Calculated properties

compound & symmetry & system & functional & remark & result \\
\hline
Ti adatom on Si/Ti-terminated C54 TiSi2(100) & - & bulk-truncated slab, axes labelled by length, a shortest, c longest & DFT-PBEsol & the same calculation in r2SCAN missed its lab check on pure metals' adatoms; a lower path may exist; may depend on the cell's size; uses lower magnetic states in which it wasn't relaxed; this ideal face wouldn't be stable in equilibrium; the path runs obliquely to this direction & migration barrier (across [0-11]) 2.03 eV; activation energy of diffusion, formation plus migration (across [0-11], stoichiometric crystal at 300 °C) 2.19 eV; migration barrier counted from the lowest metastable state on its path (across [0-11]) 1.00 eV \\
ZrSSe (S-Zr-Se from the bottom) on HfSe2 bilayer midway between AbC AcB and AbC BaC stacking & - & sites labeled bottom to top, uppercase for anions and lowercase for cations, strained to the same lattice parameter & optB86b-vdW & not checked against measurements & electrostatic potential step (vacuum above minus below) -61.0 mV \\
YF3(010) & - & reaction YI3* → Y vacancy + YI3(g) at a top Y atom (originally bonded to 8 F), 1.66 nm² cell & ωB97M-V//r2SCAN+rVV10 & not checked against measurements & desorption energy of the etch product 6.55 eV \\
freestanding (101)-oriented tetragonal Hf0.5Zr0.5O2 (P42/nmc) thin film with a thickness of 5 cation layers & - & indexed using lattice parameters 3.6, 3.6 and 5.2 Å, Hf planes alternating with Zr planes, 2 O-to-NH exchange(s) per 45 Å² on each of the two surfaces & one-shot HSE06 on r2SCAN+rVV10 orbitals and geometries & not checked against measurements; the bare film is only metastable & energy change from the bare film (per O replaced by NH, taking up NH3 and giving off H2O, negative if favorable) 0.937 eV \\
amorphous In-Ga oxide (In:Ga = 3:1) & - & Ga atom (with a share of the trapped electrons; neighbours O at 1.88, 1.90 and 1.95 Å; nearest metal In at 2.61 Å; 2.33 Å from the defect) at interstitial H (charge -1; as a hydroxyl; nearest metals Ga at 2.3 Å, In at 2.4 Å, Ga at 2.6 Å, In at 2.6 Å and In at 3.4 Å) & LAK ΔSCF on r2SCAN geometries & not checked against measurements; a learned potential made the glass; it may ionize in a larger cell; metals trap two of the electrons, and in HSE06 such forms are almost never as stable as charge +1; without the cell's charged background, about 0.2 eV higher per unit of positive charge & core-level Ga 2p binding-energy shift (relative to its element's mean in the defect-free film) -0.59 eV \\
monoclinic hafnium oxide & No. 14 & substitutional magnesium impurity at the hafnium site neighboring a substitutional silicon impurity at the hafnium site, charge -1, spin 1/2, about C1 symmetry, nucleus: O with 1 Si at 1.72 Å and 1 Hf at 2.20 Å, with the most spin & DD-PBE0 on HSE06 geometries & this charge is never the stable one & isotropic ¹⁷O hyperfine coupling a -65.3 MHz; axial ¹⁷O hyperfine coupling b (A∥ = a + 2b) -86.8 MHz; quadrupole coupling eQVzz/h of ¹⁷O 8.19 MHz; net spin on the atom (in its Voronoi cell) 0.529 electrons \\
nitrogen substituting for oxygen near the interface of amorphous Al2O3 on amorphous InGaZn4O7 & - & d = 1.0 Å from interface 1 into a-InGaZn4O7, first shell 1 Al / 2 Ga / 1 Zn & HISS & one site in one model; includes a wider rearrangement of the stack; the same calculation in HSE06 missed its lab check & effective correlation energy U (charge +2) 0.70 eV; effective correlation energy U (charge +1) -0.39 eV; effective correlation energy U (charge 0) 0.12 eV \\
thermal ALD of Mo5Si3 on Si-terminated Mo5Si3(110) from Mo(CO)6, then SiH4 & - & doses: 10 Pa for 2 s then 100 Pa for 10 s, with 5 s purges & a mean-field microkinetic model on RPBE//rev-vdW-DF2 (worse than guessing on published processes) & this model missed its lab check; growth from the precursor alone may be false; the model has no sink for the precursor's carbon, so any that stays limits growth; no growth of Mo5Si3; that may be false, as this functional puts deposition too far uphill & net Mo growth per cycle (400 °C) 0.00 atoms/nm²; net Si growth per cycle (400 °C) 0.00 atoms/nm² \\
Al2O3 on In0.5Ga0.5As(001) (cation-term.) & - & As atom (bonded to 1 Si at 2.52 Å, 1 Ga at 2.59 Å and 2 In at 2.63 to 2.67 Å; bonded to the added Si; 1.9 Å into the In0.5Ga0.5As from the interface) at a Ga dangling bond (backed by two As and one O) with Si in place of the Ga (charge +1; spin moment 1 μB; 0.5 Å into the In0.5Ga0.5As from the interface) in a stack & HSE06 ΔSCF & atoms' shifts narrowly missed their lab check; one small model of the interface; the alloy is an ordered stand-in; the mean of any spin-split line; the defect has rebonded away from its first site & core-level As 3d binding-energy shift (relative to the same atom without the defect) 0.51 eV \\
hexagonal La2O3 & P-3m1 & Ge on La's site next to Ge on La's site, charge -2, on the O site with 4 La at 2.37 to 2.45 Å, atom: Ge with 3 O at 1.93 to 1.95 Å, part of the defect & r2SCAN ΔSCF & such values missed their lab check & core-level Ge 2p binding-energy shift (relative to Ge on La's site at charge +1) -1.35 eV; initial-state part of the Ge 2p shift (relative to Ge on La's site at charge +1) -1.16 eV; final-state (screening) part of the Ge 2p shift (relative to Ge on La's site at charge +1) -0.19 eV \\
monoclinic (P21/c) HfO2 with Tb on 6.25% of the cation sites and compensating vacancies on 1.56% of the O sites & - & stress-free, one quasi-random Hf30Tb2O63 cell & DFT-PBEsol & not checked against measurements & mean optical permittivity 4.88 \\
Si dangling bond with two Si and one O back bonds near the Si(001)/HfSiO4 interface & - & 0.7 Å into the Si from interface 1, the upper (001) face of Si against HfSiO4, total charge 0, reaction: Si• + H2O → Si-OH + H & RPBE & one path at one site in one model; the released atom ends up bonded, not free; not checked against measurements & energy of the final state relative to the neutral dangling bond alone and H2O in the gas 0.02 eV \\
amorphous ZrSiO4 & - & one Ar atom, at one cell's lowest site, centred 2.42 Å from the nearest atom of the undisturbed glass, closest contact Ar to O 2.74 Å & PBE0-D3(BJ) on r2SCAN+rVV10 geometries & not checked against measurements; a learned potential made the glass & solution energy (from the free gas, negative if bound) 0.32 eV \\
gas-phase ligand exchange between InF3 and SiH2Cl2 to form InHF2 and SiHCl2F & - & - & ωB97M-V//ωB97X-D3(BJ) & not checked against measurements & activation enthalpy at 298 K (from separated reactants, singlet path) -12.1 kJ/mol \\
conversion of adsorbed CCHCH2CHC and adsorbed oxygen into adsorbed CCHCHCHC and adsorbed OH on Pt(111) & - & - & r2SCAN+rVV10//rev-vdW-DF2 & the same calculation in rev-vdW-DF2 missed its lab check; may include the slab's own magnetism & activation barrier from the separately adsorbed reactants 1.68 eV \\
reaction Ni(iPr-amd)2* → Ni(CH3CH(CH3)NC(CH3)NC(CH3)CH3)(iPr-amd)* + H* on Al/Ni-terminated NiAl(110) precovered with 3.0 C2H5 per nm² & - & 1.64 nm² cell, iPr-amd: N,N'-diisopropylacetamidinate & optB88-vdW//rev-vdW-DF2 & the same calculation in rev-vdW-DF2 missed its lab check on clean surfaces' barriers; the clean surface was searched harder than the layer; it binds differently on the clean surface & energy of the transition state less that on the clean surface, both relative to the gas 0.47 eV \\
the gas-phase protolysis MoHCp(CO)3 + HCOOH → MoH(HCOO)(CO)3 + CpH & - & - & transition-state theory with Eckart tunneling on PW6B95-D3(BJ)//ωB97X-D3(BJ) & the same calculation in ωB97M-V missed its lab check on rates & log10 of the rate constant in cm³ molecule⁻¹ s⁻¹ (100 °C, high-pressure limit) -39.0; log10 of the rate constant in cm³ molecule⁻¹ s⁻¹ (200 °C, high-pressure limit) -34.0; log10 of the rate constant in cm³ molecule⁻¹ s⁻¹ (300 °C, high-pressure limit) -30.6; log10 of the rate constant in cm³ molecule⁻¹ s⁻¹ (400 °C, high-pressure limit) -28.2 \\
formation of [Ce(C2H3O2)2(H2O)6]²⁺ and 2 H2O from [Ce(C2H4O2)(OH)(H2O)7]³⁺ and C2H3O2⁻ in aqueous solution & - & ligand, in any protonation state: acetate & r2SCAN-D4/SMD//B3LYP-D4 with 12 explicit outer waters & the same calculation in ωB97M-V/SMD missed its lab check; the method's mean absolute error on like measurements is 2.9 log units & log10 of the binding constant at 25 °C 6.5 \\
amorphous In-Ga oxide (In:Ga = 1:2) & - & O atom (neighbours Ga at 1.88 Å (which has 5 O), In at 2.16 Å (5 O), In at 2.20 Å (5 O), Ga at 2.20 Å (5 O); 1.39 Å from the defect) at an O vacancy (charge 0; the missing O was bonded to 2 In and 2 Ga; nearest metals In at 1.8 Å, Ga at 2.1 Å, Ga at 2.1 Å, In at 2.6 Å and Ga at 3.3 Å) & HSE06 ΔSCF on r2SCAN geometries & not checked against measurements; a learned potential made the glass & core-level O 1s binding-energy shift (relative to its element's mean in the defect-free film) 0.21 eV \\
clean (110) surface of AlAs & - & reaction Mg (adatom) + Al (top layer) → Mg (top layer) + Al (adatom) (an adatom's exchange into the top layer), 1.36 nm² surface cell & r2SCAN+rVV10 & not checked against measurements & activation barrier 1.50 eV; reverse barrier 1.39 eV \\
(2×1)-reconstructed Si(100) surface with each dimer atom capped by one F & - & Si atom (in H8NSi3; bonded to 3 H and N; one of 2 alike) of reacted trisilylamine (split into FH8NSi3 (with F from the slab, with no bond to the surface) and H (on Si)), surface concentration Γ = 0.85 nm⁻² & r2SCAN+rVV10 & other products may be lower & shortest bond length Si-H 1.48 Å; longest bond length Si-H 1.49 Å; bond length Si-N 1.75 Å; height above the adsorbate-free surface's top heavy atom 2.0 Å \\
AlN(10-10), with one OH on each top Al and one H on each top N, after replacing 4.3 OH per nm² by Br & - & removal of one surface atom as AlBr3(g), 0.93 nm² cell & r2SCAN+rVV10 & not checked against measurements; an upper bound; the starting surface has a lower form & removal energy (at the easiest site found, with any ligands taken from the surface) 6.83 eV \\
aqueous conversion of [Sn(NH2OH)(H2O)4]²⁺ (roughly square pyramidal, singlet, ligand bound by 1 O on N, protonated at amine N) to [Sn(NH2OH)(H2O)5]²⁺ (pentagonal pyramidal, singlet, ligand bound by 1 O on N, protonated at amine N) & - & balanced by liquid water; ligand, in any protonation state: hydroxylamine & r2SCAN-D4/SMD//B3LYP-D4 with no outer waters & not checked against measurements & standard Gibbs energy change at 25 °C 4.6 kJ/mol \\
subsurface interstitial O in stepped Ru(10-15) & - & O coverage 4.9 atoms/nm² (5 per cell), most weakly bound atom at its most stable site 2.15–4.3 Å below the surface, the rest staying adsorbed & rev-vdW-DF2 & - & largest displacement of a host atom (in the cell, from all its O atoms together) 0.47 Å; strain energy of the host lattice (in the cell, from all its O atoms together) 2.67 eV \\
tantalum nitride & No. 189 & substitutional indium impurity at the nitrogen site, Δμi ≤ 0 and vacancy E_f ≥ 0 as the only bounds on the rich limits, no limits from other compounds & RPBE on r2SCAN geometries & not checked against measurements; may not be converged with the cell's size & solution energy (Ta-rich, In from bulk In) 9.07 eV; solution energy (N-rich, In from bulk In) 11.04 eV \\
glassy InGaZnO4 & - & H atom (neighbours Zn at 1.69 Å (which has 4 O), In at 1.83 Å (5 O); nearest O at 2.58 and 2.60 Å) at an O vacancy holding one H (charge -1; as H on metal; the missing O was bonded to 3 In and 1 Zn; nearest metals In at 2.1 Å, In at 2.1 Å, In at 2.4 Å, Zn at 2.4 Å and Zn at 3.0 Å) & LAK on r2SCAN geometries & such values missed their lab check, which had only other elements; a learned potential made the glass; it may ionize in a larger cell; metals trap two of the electrons, and in HSE06 such forms are almost never as stable as charge +1 & quadrupole coupling C_Q of ²H 0.049 MHz; field-gradient asymmetry η 0.74 \\
amorphous phase of In-Ga-Zn-O with 2:3:1 cation stoichiometry & - & O atom (bonded to 2 In and 1 Ga; 3.10 Å from the defect) at an O vacancy (charge 0; the missing O was bonded to 2 In and 2 Ga; nearest metals In at 1.9 Å, Ga at 1.9 Å, Ga at 2.4 Å, In at 2.4 Å and In at 3.6 Å) & HSE06 on r2SCAN geometries & such values missed their lab check; a learned potential made the glass & quadrupole coupling C_Q of ¹⁷O 5.44 MHz \\
initially clean TiN(100) surface with F added to a coverage of 11.2 × 10¹⁴ cm⁻² & - & recoil ejection of TiF from the surface, 0.71 nm² cell, 0 K, initial velocity along the outward normal given to the whole TiF unit, which is anchored by 5 Ti-N bonds and whose Ti sits 1.76 Å below the top atom & DFT (r2SCAN) & not checked against measurements & frozen-atom removal energy (to take neutral TiF far away with every atom frozen) 8.33 eV \\
Si(CH3)(OH)2-OH + H2O reaction (aqueous, H3PO4-assisted, Si-O cleavage, low-k OSG cluster model) & - & with 3 extra explicit water molecules and 1 M etchant, via a direct route with no adduct, other than the lowest route identified & ωB97M-V/SMD//B3LYP-D4 & this method missed its lab check & Gibbs energy barrier at 25 °C (largest rise from the reactants or any minimum reached first) 87.5 kJ/mol \\
H_i in a-SnO2 & - & 156-atom model no. 6 & HSE06 (relaxed in HSE06) + transition-state theory with r2SCAN prefactors & a learned potential made the glass; the activation energy is too high, to judge by measurements on In-Ga-Zn oxides & activation energy of the defect's diffusivity (charge +1, 100 to 400 °C) 1.30 eV; log10 of the diffusivity's Arrhenius prefactor in cm²/s (charge +1, 100 to 400 °C) -1.9 \\
Si4O5N2 on Si(001) & - & Si dangling bond (backed by three Si, a model of the Pb1 centre) with As in place of the Si near the interface, d_int = 1.1 Å (in Si, from interface #2) & DFT (r2SCAN) & one site in one model; shallow levels aren't counted & stable charge across the gap of Si 0.00 e \\
F-covered Pd(111) at a coverage of 30.5 F atoms/nm², starting from the clean surface & - & 0.79 nm² surface cell & RPBE//r2SCAN+rVV10 & a rebuilt layer, which a real surface needn't reach; its electronic state is in doubt; r2SCAN+rVV10 missed its lab check on level shifts; r2SCAN+rVV10's magnetism here may be an artefact & work function 6.32 eV; change in work function from the unmodified surface 1.29 eV \\